First-principles data

Formula, Functional, Remark, Result
Mo2N(001)/Cr(100), r2SCAN+rVV10, -, work of separation 4.63 J/m²; shortest distance across 1.97 Å; contact potential 0.00 eV
CdP2(100)/Ca4Sb2O(001), r2SCAN+rVV10, -, work of separation 0.66 J/m²; shortest distance across 2.86 Å; interface dipole 0.65 eV
InGaAs (In fraction 0.5)/AlAsSb (Sb fraction 0.5625) heterostructure on a (110) InP substrate, HSE06 + spin-orbit coupling, -, electron barrier from the first layer into the second 0.799 eV; hole barrier from the first layer into the second -0.044 eV; calculated first layer's gap 0.644 eV; calculated second layer's gap 1.399 eV
"ZnSiAs2(100)/Si3Ge(110) [diamond structure (100)] heterostructure, fit 3", r2SCAN+rVV10 with HSE06 band edges, not checked against measurements, valence offset (film less substrate) 0.05 eV; conduction offset (film less substrate) 0.92 eV